Simulation summary

[r²SCAN+rVV10] La3CoTe (P63/m): plasma frequency = 2.04 eV, rms Fermi velocity = 2.90 ×10⁵ m/s, resistivity times mean free path = 37.2 ×10⁻¹⁶ Ω m², lowest plasma frequency = 1.76 eV, highest plasma frequency = 2.50 eV, resistivity times mean free path along best axis = 23.3 ×10⁻¹⁶ Ω m²